Computed values

Formula & Symmetry & Functional & Result & experiment \\
\hline
As$_2$Ge$_3$Te$_6$ & R$\bar{3}$m, no. 166 & r2SCAN+rVV10 shifted to the HSE06 gap & refractive index for 589 nm light polarised normal to the c axis 4.44; n$_c$(589 nm) 4.49 & - \\
F$_5$Fr$_2$Sc & P4/mmm, no. 123 & r2SCAN shifted to the HSE06 gap & refractive index for 589 nm light polarised normal to the c axis 1.50; n$_c$(589 nm) 1.49 & - \\
C$_{13}$H$_{14}$ClNO$_2$S$_2$ & P2$_1$, no. 4 & r2SCAN+rVV10 shifted to the HSE06 gap & n$_b$(589 nm) 1.73; refractive index approximately perpendicular to (001) at a wavelength of 589 nm 1.74; RI at 589 nm (vibration direction 5° from a) 1.95 & - \\
C$_{10}$H$_8$CoN$_8$O$_2$ & P$\bar{1}$, no. 2 & r2SCAN+rVV10 shifted to the HSE06 gap & RI at 589 nm (vibration direction 34° from a) 1.66; refractive index at 589 nm in a direction 39° from the b axis 1.79; principal index of refraction at λ = 589 nm with vibration direction 29° from c 2.27 & - \\
C$_{12}$H$_9$Cl$_2$CuN$_3$S & Cc, no. 9 & r2SCAN+rVV10 shifted to the HSE06 gap & principal index of refraction at λ = 589 nm with vibration direction 37° from c 2.03; n$_b$(589 nm) 2.20; RI at 589 nm (vibration direction 11° from a) 2.32 & - \\
C$_6$H$_{15}$BaO$_{13}$P$_3$ & P$\bar{1}$, no. 2 & r2SCAN+rVV10 shifted to the HSE06 gap & RI at 589 nm (vibration direction 17° from a) 1.57; refractive index approximately perpendicular to (001) at a wavelength of 589 nm 1.73; refractive index at 589 nm in a direction 32° from the b axis 1.74 & - \\
Au$_2$Ba$_2$H$_6$Hg & C2/m, no. 12 & r2SCAN shifted to the HSE06 gap & n$_b$(589 nm) 2.91; refractive index approximately perpendicular to (001) at a wavelength of 589 nm 3.07; RI at 589 nm (vibration direction 9° from a) 4.42 & - \\
AlB$_2$Li$_3$O$_6$ & P$\bar{1}$, no. 2 & r2SCAN shifted to the HSE06 gap & refractive index at 589 nm in a direction 39° from the b axis 1.54; RI at 589 nm (vibration direction 12° from a) 1.59; refractive index at 589 nm in a direction 53° from the b axis 1.61 & - \\
(NH$_4$)$_2$CuCl$_4$·2H$_2$O & P4$_2$/mnm, no. 136 & r2SCAN+rVV10 shifted to the HSE06 gap & refractive index for 589 nm light polarised normal to the c axis 1.71; n$_c$(589 nm) 1.70 & refractive index = 1.671 (at 589 nm, in the basal plane), refractive index = 1.641 (at 589 nm, along c) \\
Ac$_2$FeMgO$_6$ & C2/m, no. 12 & r2SCAN+U shifted to the HSE06 gap & refractive index at 589 nm normal to the bc plane 1.82; n$_b$(589 nm) 2.86; n$_c$(589 nm) 2.98 & - \\
AgBaHoSSe$_2$ & Cmcm, no. 63 & r2SCAN+rVV10 shifted to the HSE06 gap & n$_a$(589 nm) 2.74; n$_b$(589 nm) 2.66; n$_c$(589 nm) 2.69 & - \\
CaF$_5$W & C2/c, no. 15 & r2SCAN+U shifted to the HSE06 gap & n$_b$(589 nm) 1.53; principal index of refraction at λ = 589 nm with vibration direction 4° from c 1.53; refractive index n for 589 nm light polarised nearly normal to the b–c plane 1.54 & - \\
C$_5$H$_6$BiCl$_4$N & Cc, no. 9 & r2SCAN+rVV10 shifted to the HSE06 gap & refractive index approximately perpendicular to (001) at a wavelength of 589 nm 1.84; RI at 589 nm (vibration direction 7° from a) 1.98; n$_b$(589 nm) 1.98 & - \\
AgCuFe$_2$O$_4$ & P$\bar{6}$m2, no. 187 & r2SCAN+U shifted to the HSE06 gap & refractive index for 589 nm light polarised normal to the c axis 3.18; n$_c$(589 nm) 3.00 & - \\
AcAlS$_4$Sr & P2$_1$/m, no. 11 & r2SCAN+rVV10 shifted to the HSE06 gap & n$_b$(589 nm) 2.29; RI at 589 nm (vibration direction 46° from a) 2.31; principal index of refraction at λ = 589 nm with vibration direction 28° from c 2.34 & - \\
BaIr$_2$P$_2$ & P3$_2$21, no. 154 & r2SCAN shifted to the HSE06 gap & refractive index for 589 nm light polarised normal to the c axis 4.44; n$_c$(589 nm) 3.05 & - \\